Computed values

arsenic on the aluminum site near the interface of Al₂O₃ on cation-terminated In₀.₅Ga₀.₅As(001), 1.5 Å into the amorphous Al2O3 from interface 1, the upper cation-terminated (001) face of In0.5Ga0.5As against Al2O3, at a site bonded to 4 O by r2SCAN meta-GGA (remark: one site in one model; shallow levels aren't counted) -> charge state stable throughout the band gap of In₀.₅Ga₀.₅As 0.00 e